{"compound": "LiMnAg", "space_group": "P4/nmm, #129", "method": "DFT-r2SCAN", "ΔHf [eV per atom]": 0.0}
{"compound": "V4O5", "space_group": "I4/m, #87", "method": "DFT-r2SCAN", "ΔHf [eV per atom]": -2.5}
{"compound": "Sn3Ta4O13", "space_group": "R3m, #160", "method": "DFT-r2SCAN", "ΔHf [eV per atom]": -2.6}
{"compound": "Hf5MoN6", "space_group": "C2/m, #12", "method": "DFT-r2SCAN", "ΔHf [eV per atom]": -1.6}
{"compound": "Cs2RbHf3Ge3SbO16", "space_group": "Cc, #9", "method": "r²SCANh", "ΔHf [eV per atom]": -2.6}
{"compound": "ZnGa3Al2As6", "space_group": "P31m, #157", "method": "DFT-r2SCAN", "ΔHf [eV per atom]": -0.4}
{"compound": "Li2Ti3Pd2AuInAl2", "space_group": "P3m1, #156", "method": "B3LYP", "ΔHf [eV per atom]": -0.5}
{"compound": "TlScSe2", "space_group": "R-3m, #166", "method": "r²SCAN+rVV10", "ΔHf [eV per atom]": -1.5}
{"compound": "Rb3CuO2F2", "space_group": "Pmma, #51", "method": "r²SCAN+rVV10", "ΔHf [eV per atom]": -1.9}
{"compound": "Li4Ir3F", "space_group": "P63/mmc", "method": "r²SCAN+rVV10", "ΔHf [eV per atom]": -0.9}
{"compound": "Pt2MoO4", "space_group": "R-3m, #166", "method": "DFT-r2SCAN", "ΔHf [eV per atom]": -1.2}
{"compound": "delafossite AuAlO2", "space_group": "R-3m, #166", "method": "r²SCAN+rVV10", "ΔHf [eV per atom]": -2.1}
{"compound": "Bi3S4Cl", "space_group": "P21/m, #11", "method": "DFT-r2SCAN", "ΔHf [eV per atom]": -0.5}
{"compound": "Sc4PtAu3", "space_group": "Im-3m", "method": "revTPSS", "ΔHf [eV per atom]": -0.9}
{"compound": "NiCu7", "space_group": "Fm-3m, #225", "method": "DFT-r2SCAN", "ΔHf [eV per atom]": 0.0}
{"compound": "Na6Cu3Ti2SnO12", "space_group": "C2/m, #12", "method": "r²SCAN+U", "ΔHf [eV per atom]": -2.0}
{"compound": "TlLaIn4I4Br4", "space_group": "I-4, #82", "method": "DFT-r2SCAN", "ΔHf [eV per atom]": -1.1}
{"compound": "SnGe3O8", "space_group": "Immm", "method": "DFT-r2SCAN", "ΔHf [eV per atom]": -1.8}
{"compound": "MoBSe", "space_group": "P-3m1, #164", "method": "DFT-r2SCAN", "ΔHf [eV per atom]": -0.5}
{"compound": "LaHoTi2O5S2", "space_group": "I4mm, #107", "method": "r²SCANh", "ΔHf [eV per atom]": -3.2}
{"compound": "π-stannous sulfide", "system": "no spin", "method": "r²SCANh", "ΔHf [eV per atom]": -0.5, "experimental value": "SnS (Pnma): formation enthalpy -100 kJ/mol (298 K)"}
{"compound": "SrAlSi", "space_group": "P-6m2", "method": "DFT-r2SCAN", "ΔHf [eV per atom]": -0.5}
{"compound": "Mg2AlO2(BO3)", "space_group": "P2/m", "method": "DFT-r2SCAN", "ΔHf [eV per atom]": -2.9}
{"compound": "Ir2Al3", "space_group": "P-4c2, #116", "method": "DFT-r2SCAN", "ΔHf [eV per atom]": -0.8}